DFT results

non-crystalline InGaZnO4, O atom (neighbours Ga at 1.84 Å (which has 5 O), Ga at 1.85 Å (4 O), Zn at 1.91 Å (4 O)), quenched, defect-free, sample ID 7, 1 eV broadening applied, energy calibrant: measured ZnO peak by LAK with a full core hole on r2SCAN geometries (remark: such values missed their lab check; a learned potential made the glass) => O K-edge onset energy (σ = 0.25 Mb) 533.11 eV, centre of gravity of the oxygen K-edge X-ray absorption spectrum over 528–548 eV 538.72 eV, oxygen K-edge absorption peak energy (1st of 2 peaks) 535.8 eV, hν at the 2nd of 2 O K-edge absorption maxima 538.2 eV